Computed values

When a (101̄0)-oriented surface of hexagonal W₂AlN (P6₃/mmc, #194) (7.4-Å-thick slab) is calculated with PET-MAD-S 1.6 (machine-learned potential), the surface energy σ is 3.09 J m-2.